Simulation summary

Task: estimate the DFT (PBE) result for YAlSc2In2N6 (space group C2, monoclinic).
Answer: ΔH_mix relative to YScInN3 (Imm2) and AlScInN3 (Imm2) 18.60 meV per atom